Simulation summary

Compound	System	Method	Remark	Segregation energy from substitutional solution in the RuAl bulk (negative when the solute is bound) [eV]
RuAl (CsCl prototype), Σ5 (310)[001] symmetric tilt GB, Sn on Al site	substituting for Al 0.9 Å from the boundary plane, one solute atom per 0.84 nm²	r²SCAN	not checked against measurements	0.19